We ran GFN1-xTB (tight binding) on GaIn5N6 (P3m1) (-0.5% uniaxial strain along [0001]) and found that its volume is 16.5 Å³/atom.